DFT results

With mBEEF, we obtain for NiZrHf₂ (space group No. 123) (remark: doubtful: it includes the strain energy of another functional's geometry) an enthalpy of formation of -0.23 eV/atom.